compound & symmetry & theory & result \\
\hline
Fe$_2$CoPt$_3$Ni$_2$ & Pmm2 & LDA & DOS near E$_F$ (about ±0.2 eV) 0.798 states/eV per atom; near-E$_F$ spin polarization -45.85 %; maximum spin magnetic moment on a single atom 2.971 Bohr magnetons \\
InGa$_2$Bi$_3$ & P3m1 & PBEsol & DOS near E$_F$ (about ±0.2 eV) 0.122 states/eV per atom \\